Calculated properties

With r²SCAN and r²SCAN+rVV10, we obtain for wurtzite lithium iodide (remark: signs depend on the cell's orientation) an electrons' part of the Pockels coefficient (r33) of 0.06 pm/V, an electrons' part of the Pockels coefficient (r13) of 0.05 pm/V and an electrons' part of the Pockels coefficient (r51) of 0.05 pm/V.